First-principles data

La2NiCu3 (Pmm2, No. 25) by r2SCAN => calculated energy gap 0.00 eV
TaNb(PO4)3 (R3c, No. 161) by HSE06 => calculated energy gap 1.58 eV